DFT results

Au₃RhHf₂ [#99]
functional: DFT-LDA
density of states N(E) averaged over approximately EF ± 0.4 eV: 0.461 states/eV per atom

Ti₃S₄Se₂ [#156]
functional: r2SCAN+D3(BJ)
density of states N(E) averaged over approximately EF ± 0.4 eV: 0.226 states/eV per atom

In₃ZrHf₂ [#65], (010)-oriented surface, 13.1 Å film
functional: SOGGA
work function φ: 3.9 eV

WV₆Si [#200]
functional: HSE12
density of states N(E) averaged over approximately EF ± 0.4 eV: 0.480 states/eV per atom

PdCu₂GeSe₄ [#121], P substituting for Se, 1 in 16
functional: r²SCAN
unit-cell parameter a: 5.688 angstrom
lattice parameter c: 10.62 angstrom
average nearest-neighbor distance at the 4-coordinate dopant site: 2.261 angstrom
lattice volume change on a per-atom basis: -1.121 %

ZnCd3Hg6S2Te8 [Cm]
functional: PET-OMat-S (machine-learned potential)
transverse sound velocity vt of the polycrystalline aggregate: 1.501 km s⁻¹
θD from elastic constants: 154.8 K

Pt₈YLa₃ [#8], Cu substituting for Pt (site 1 of 4), 1 in 24
functional: r2SCAN+rVV10
density of states N(E) averaged over approximately EF ± 0.4 eV: 0.465 states/eV per atom

ordered Ta₀.₇₅Nb₀.₂₅W [#107]
functional: MS0
density of states N(E) averaged over approximately EF ± 0.4 eV: 0.644 states/eV per atom
mixing enthalpy with respect to P4/nmm NbW and P4/nmm TaW: -1.140 meV/atom

AlAg₂Cu₂Ti [#38]
functional: r²SCAN
density of states N(E) averaged over approximately EF ± 0.4 eV: 0.363 states/eV per atom
mixing enthalpy with respect to Cmmm TiCu₄Al and Cmmm TiAg₄Al: 38.17 meV/atom

Sn₃Cu₄SiP₈ [#5]
functional: r²SCAN
mean atomic volume: 20 Å3/atom

MgMoF5 [C2/c], neutral F vacancy (site 1 of 3), 28-atom cell
functional: GGA-PBEsol
remark: not the ground state; doubtful: the cell isn't fully relaxed
net spin magnetic moment per cell: 7 Bohr magnetons
maximum atom-resolved spin moment: 1.831 Bohr magnetons

PbFe₂SrBa₂O₉ [#164]
functional: GGA-PBEsol
remark: doubtful: the cell and its end members may not have kept one structure
mixing enthalpy with respect to P3̄m1 Ba₃Fe₂PbO₉ and P3̄m1 Sr₃Fe₂PbO₉: -2.144 meV/atom